triclinic Ga2ZnS2Te2 [No. 1] by TASK → harmonic mean of the directional hole effective masses 0.406 mₑ
TiNiSb [F-43m], (110) surface, 8.3 Å film by DFT-r2SCAN → surface energy σ 1.17 J m⁻²
monoclinic Sn3Si13 [No. 8], Co incorporated on the Si sublattice (site 5 of 13), 1 in 26 by DFT-HSE06 → calculated energy of the lowest unoccupied state relative to the highest occupied state 0.000 eV
CoCuInBi [Pmc21], (110) surface, 16.1 Å film by MACE-MPA-0 (machine-learned potential) → surface energy σ 0.61 J m⁻²